First-principles data

crystal & symmetry & system & method & remark & smallest-magnitude principal value of the ⁹¹Zr hyperfine tensor [MHz] & ⁹¹Zr principal hyperfine coupling constant of intermediate magnitude [MHz] & ⁹¹Zr hyperfine interaction tensor eigenvalue of greatest magnitude [MHz] \\
\hline
monoclinic ZrO$_2$ & No. 14 & Va$_{\mathrm{O}}$-Ga$_{\mathrm{Zr}}$, charge 0, spin 1/2, on the O site with 3 Zr at a mean 2.09 Å, about C1 symmetry, nucleus: Zr with 6 O at 2.04 to 2.28 Å, 3.48 Å from the atom with the most spin & HSE06 & hardly checked against measurements for such a metal; this charge is never the stable one; much of the isotropic part may be the PAW potential's error; the isotropic part is numerically unsure by about 3 MHz; the orbital term is left out, and may be large; the isotropic part lacks core polarization & -29.9 & -37.7 & -63.6 \\